Calculations on the gas-phase ion-pair formation e⁻ + AsCl2(NEt2) → AsCl2⁻ + NEt2⁺ (rearranged) + e⁻ with CCSD(T)//ωB97X-D3(BJ) (remark: not checked against measurements; a ground state's spin is unsure) yield a thermochemical threshold energy at 0 K of 5.96 eV. Calculations on an In atom (bonded to 6 O; 2.99 Å from the defect) at interstitial H (charge +1; as a hydroxyl; nearest metals In at 2.5 Å, In at 2.6 Å, In at 2.7 Å, In at 2.8 Å and In at 3.0 Å) in In2O3 in the amorphous phase with LAK on r2SCAN geometries (remark: such values missed their lab check, which had only other elements; a learned potential made the glass) yield a quadrupole coupling C_Q of ¹¹⁵In of -233 MHz. With r2SCAN+rVV10, we obtain for antipolar orthorhombic (Pbca) ZrO2 with Al on 12.5% of the cation sites and compensating vacancies on 3.12% of the O sites, with the dopants filling adjacent cation planes in turn, normal to the polar phase's a axis (unstrained Zr28Al4O62 supercell) an effective coordination number of Al of 5.1, a mean bond length of Al of 1.907 Å, an effective coordination number of Zr of 6.7, a mean bond length of Zr of 2.141 Å, an effective coordination number of O of 3.2 and a mean bond length of O of 2.103 Å. With r²SCAN, we obtain for an O atom (bonded to 2 In and 2 Ga at 1.91 to 2.33 Å) in amorphous indium gallium oxide with an atomic In:Ga ratio of 2:1 (quenched structure 8, no defects) (remark: such values missed their lab check; a learned potential made the glass) a quadrupole coupling C_Q of ¹⁷O of 1.57 MHz and a field-gradient asymmetry η of 0.28. Calculations on an O atom (bonded to 1 In, 1 Ga and 1 Zn; 2.66 Å from the defect) at interstitial H (charge -1; as H on metal; nearest metals Ga at 1.6 Å, In at 2.2 Å, Zn at 2.6 Å, Zn at 2.7 Å and Ga at 3.6 Å) in amorphous In-Ga-Zn oxide (In:Ga:Zn = 1:1:2) with r²SCAN (remark: not checked against measurements; a learned potential made the glass; usually not the lowest form at this charge; includes a lasting rearrangement of the glass; without the cell's charged background, about 0.2 eV higher per unit of positive charge; with the core hole its sign may differ) yield an initial-state O 1s binding-energy shift (relative to its element's mean in the defect-free film) of -0.17 eV and an initial-state O 1s binding-energy shift (relative to the same atom without the defect) of 0.10 eV. With r²SCAN, we obtain for a Zn atom (with a share of the trapped electrons; neighbours O at 1.98, 2.12 and 2.34 Å; nearest metal Zn at 2.40 Å; 3.78 Å from the defect) at interstitial H (charge -1; as a hydroxyl; nearest metals Ga at 2.4 Å, Ga at 2.5 Å, Zn at 2.8 Å, Ga at 2.8 Å and Zn at 3.3 Å) in amorphous Ga-Zn oxide (Ga:Zn = 1:2) (remark: such values missed their lab check; a learned potential made the glass; it may ionize in a larger cell; metals trap two of the electrons, and in HSE06 such forms are almost never as stable as charge +1; includes a lasting rearrangement of the glass) a quadrupole coupling C_Q of ⁶⁷Zn of -30.1 MHz and a field-gradient asymmetry η of 0.67. With RPBE//rev-vdW-DF2, we obtain for the reaction Zr(N(CH3)2)(Cp)* → Zr(Cp)* + N(CH3)2* on Al-terminated D023-ZrAl3(110) (remark: this method puts whole depositions too far uphill) a reaction energy (each species adsorbed separately) of -0.59 eV. Calculations on a V_O–NH complex near the o-Hf0.5Zr0.5O2(100)/a-SiO2 interface (0.3 Å deep in the o-phase Hf0.5Zr0.5O2, relative to interface 1) with HISS (remark: one site in one model; not checked against measurements) yield a binding energy (positive if bound) relative to a free NH radical (charge +1 before and after) of 4.31 eV, a binding energy (positive if bound) relative to a free NH radical (charge 0 before and after) of 6.50 eV, a binding energy (positive if bound) relative to a free NH radical (charge -1 before and after) of 6.14 eV, a binding energy (positive if bound) relative to a free NH radical (Fermi level at mid-gap of orthorhombic Hf0.5Zr0.5O2) of 3.86 eV and a binding energy (positive if bound) relative to a free NH radical (Fermi level at the CBM of orthorhombic Hf0.5Zr0.5O2) of 5.49 eV.